Simulation summary

## rhombohedral YCuO3 in No. 167
MS-B86bl results
remark: doubtful: it includes the strain energy of another functional's geometry
formation enthalpy: -1.9 eV atom⁻¹